Computed values

Formula	System	Method	Remark	Result
6L-WSe2 in the AbA–BcB–CaC–AbA–BcB–CaC stacking configuration	stacking notation starts at the bottom, capitals mark anions	rev-vdW-DF2 with spin-orbit coupling	not checked against measurements	VBM energy at K with the top-side vacuum level set to zero -5.085 eV; contribution of layer 1 from the bottom to the valence band maximum 0.00 %; contribution of layer 2 from the bottom to the valence band maximum 0.00 %; contribution of layer 3 from the bottom to the valence band maximum 0.00 %; contribution of layer 4 from the bottom to the valence band maximum 0.00 %; contribution of layer 5 from the bottom to the valence band maximum 1 %
a 5-layer stack of BN in Ab Ba Ac Cb Bc stacking	sites lettered from the bottom, anions in capitals	r2SCAN+rVV10	not checked against measurements	highest valence-band energy minus the top-side vacuum energy, at 0.95 of the way from the Γ point to the K point -5.845 eV; contribution of layer 1 from the bottom to the valence band maximum 61 %; contribution of layer 2 from the bottom to the valence band maximum 38 %; contribution of layer 3 from the bottom to the valence band maximum 1 %; contribution of layer 4 from the bottom to the valence band maximum 0.00 %; contribution of layer 5 from the bottom to the valence band maximum 0.00 %
bilayer 3R-WS2 with stacking sequence AbA-BcB from bottom to top	under 8 GPa of vertical compressive stress, atomic planes lettered upward, capitals mark anions	optB86b-vdW	not checked against measurements	valence band maximum with respect to the top-surface vacuum level -5.157 eV; conduction band edge with respect to the vacuum level above the slab -4.230 eV
a 5-layer stack of MoS2 in AbA CaC BcB CaC AbA stacking	sites lettered from the bottom, anions in capitals	optB86b-vdW	not checked against measurements	valence band maximum with respect to the top-surface vacuum level -5.567 eV; conduction band edge with respect to the vacuum level above the slab -4.590 eV